Calculations on Sc4GaSiC2 in P-6m2 with r2SCAN yield a Sc 3d contribution to N(E_F) in states per eV per Sc atom of 0.23, a Ga 4s contribution to N(E_F) in states per eV per Ga atom of 0.053, a Ga 4p contribution to N(E_F) in states per eV per Ga atom of 0.75, a Si 3p contribution to N(E_F) in states per eV per Si atom of 0.30 and a C 2p contribution to N(E_F) in states per eV per C atom of 0.032.

With r2SCAN, we obtain for PdZn3 in Pmmn a Pd 4d contribution to N(E_F) in states per eV per Pd atom of 0.15 and a Zn 3d contribution to N(E_F) in states per eV per Zn atom of 0.006.